With mBJ, we obtain for BaSrZrMnO6 [F-43m] (remark: not the ground state; doubtful) a CBM effective mass of 0.95 mₑ.

Calculations on the (1 0 0) face of Ba4Sr4Ca5 [I4/m] (14.8 Å thick) with PBEsol yield an electron work function of 2.4 eV.

With r2SCAN, we obtain for the (1 0 0) face of Ti2Au3 [P4/nmm] (10.1 Å thick) (remark: doubtful: it includes the strain energy of another functional's geometry) a surface energy per unit area of 1.9 J/m².

With r2SCAN, we obtain for TiTa3Co8 [P-4m2] a D(E) averaged from about 0.4 eV below to about 0.4 eV above E_F of 1.073 states/eV per atom, a near-E_F spin polarization of 1.47 % and a max. atomic spin moment m_s of 1.509 μ_B.

With r²SCAN+rVV10, we obtain for the (1 1 1) face of PdZn3 [Pm-3m] (8.8 Å thick) (remark: doubtful: it includes the strain energy of another functional's geometry) a surface energy per unit area of 1.3 J/m².

Calculations on In at the Ga position (In_{Ga}) (site 1 of 2) in GaAlBAs3 [Pm] (1 out of 4) with SCAN0 yield a calculated largest energy gap near the Fermi level of 1.958 eV and a calculated occupied-unoccupied gap of 1.958 eV.

With TPSS, we obtain for SnSi3Ge4 [Pm] a calculated occupied-unoccupied gap of 0.168 eV.

Calculations on a neutral N vacancy (V_{N}) in CaLa2SbN [P4/mmm] (40-atom cell, chemical potentials of the pure elements) with r2SCAN yield a formation energy of 3.9 eV.

Calculations on a neutral Ag vacancy (V_{Ag}) (next to 11 Ag and 1 P) in Ag8P [I4/mmm] (Ag-rich limit, 27-atom supercell) with HSE06 (remark: doubtful: it includes the strain energy of another functional's geometry) yield a formation energy of 0.7 eV.

Calculations on a neutral As vacancy (V_{As}) (next to 2 Al and 2 In) in In3AlAs4 [P-4m2] (32-atom cell, chemical potentials of the pure elements) with SevenNet-l3i5 (machine-learned potential) yield a formation energy of 2.8 eV.

Calculations on a 2D slab of MgBi2Te4 with HISS yield a calculated largest energy gap near the Fermi level of 1.765 eV and a calculated occupied-unoccupied gap of 1.765 eV.

Calculations on Zr3FeAl3Si2 [P-62m] with optB88-vdW yield a D(E) averaged from about 0.4 eV below to about 0.4 eV above E_F of 0.641 states/eV per atom.